{"formula": "perovskite-structured SrTiO₃ with 1 vacancy on the Ti sublattice and 2 on the O sublattice per 8 f.u.", "case": "most stable arrangement identified, cell fully relaxed at 0 GPa", "xc": "LDA", "remark": "not checked against measurements", "energy relative to 0.875 perovskite SrTiO3 + 0.125 rock-salt SrO [meV per formula unit]": 361.6}